Formula  Case  Theory  Remark  Result
bare hexagonal La$_{2}$O$_{3}$(0001) surface  C atom (in CH3O; bonded to 3 H and O, and to La of the surface) of reacted MeOH (split into CH3O (on La) and H (on La and O)), surface coverage 0.83 nm⁻²  PBEsol ΔSCF on r2SCAN+rVV10 geometries  its lab check passed, but had no case like this; other products may be lower; a little less sure, as it converged slowly  BE(C 1s) relative to E$_{vac}$ of the surface prior to adsorption (single-line experimental calibration) 290.73 eV
InGaZnO$_{4}$ (amorphous, quench rate = 3 K/ps)  O atom (neighbours Ga at 1.88 Å (which has 4 O), In at 2.22 Å (6 O), In at 2.28 Å (5 O), In at 2.31 Å (6 O)), undefected host, quenched structure no. 2, broadening width 1 eV, energies corrected to reproduce the experimental peak in ZnO  r2SCAN with a full core hole  not checked against measurements; a learned potential made the glass  O K-edge XANES peak height (absolute cross section, peak 1 of 2) 1.28 Mb; O K-edge absorption cross section at the 2nd of 2 peaks 1.03 Mb